First-principles data

* bilayer of WSiGeN4 (N-Ge-N-W-N-Si-N from the bottom) on MoSi2N4 with its upper layer shifted 5/6 of the cell's long diagonal from AbBcBbA AbBcBbA stacking, sites lettered from the bottom, anions in capitals, strained to a common lattice, AbBcBbA BcCaCcB is at 1/3: r2SCAN+rVV10 (remark: not checked against measurements) relative energy with respect to AbBcBbA BcCaCcB stacking 43.24 meV per unit cell, interlayer separation measured between the facing planes of atoms 3.199 Å, Δφ (electrostatic potential in vacuum, above minus below) 531.7 mV